DFT results

ordered In0.5Ga0.25Al0.25Sb in R3m / HSE06 / formation energy from the elements -0.23 eV/atom
Ga3BP4 in P-4m2 / PBEsol on HSE06 bands+SOC / directionally averaged electron mobility at 300 K 186.6 cm2/V·s / basal-plane electron mobility at 300 K 279.7 cm2/V·s / c-axis component of the electron mobility tensor at 300 K 0.501 cm2/V·s / p-type carrier mobility at 300 K (orientational average) 491.6 cm2/V·s / basal-plane hole mobility at 300 K 491.6 cm2/V·s / μh along c at 300 K 491.5 cm2/V·s
Bi2ScAlO6 in R3, +1.5% biaxial strain in the (0001) plane, other dimensions held / r²SCAN+D3(BJ) / E_strain 5.989 meV per atom / ⟨σ∥⟩ (tension positive) 5.028 GPa
La2CuPS5 in Ima2 / HISS / computed smallest direct gap 3.270 eV
ordered Zn0.5Hg1.5WO4 in P1 / r2SCAN / formation energy from the elements -1.61 eV/atom
BeCdSeTe in Pmm2 / SG4 / highest phonon frequency at q = 0 for the cell used in the calculation 468.8 cm^-1 / Be2SeTe–Cd2SeTe mixing energy (P-4m2 endmembers as reference) 61.09 meV per atom
Ca2PdO4 in Cmmm / PBEsol+DMFT / computed electronic band gap 1.99 eV
SrAg2Se2 in P-3m1 / PBEsol / bulk modulus 57 GPa